amorphous-phase InGaZnO₄, O atom (bonded to 2 In, 1 Ga and 1 Zn; 3.16 Å from the defect) at an O vacancy (charge +2; the missing O was bonded to 2 In, 1 Ga and 1 Zn; nearest metals Ga at 2.1 Å, In at 2.4 Å, Zn at 2.6 Å, In at 2.8 Å and Zn at 3.2 Å) by HSE06 on r²SCAN geometries (remark: such values missed their lab check; a learned potential made the glass; includes a lasting rearrangement of the glass) -> electric quadrupole coupling constant C_Q of the O-17 nucleus 2.39 MHz